First-principles data

At the HISS level, a gold–carbon defect pair (Au_Si–C_i) in diamond cubic elemental silicon (net spin 1 μB at charge 0 and 0 μB at charge -1) (remark: the spin is unsure; the same atoms are lower as another defect; may be a broken-symmetry spin state; such values missed their lab check) shows a luminescence band width at 0 K for capture of an electron by the defect with charge 0 of 0.12 eV and an emission FWHM at 0 K for hole capture in charge state -1 of 0.11 eV.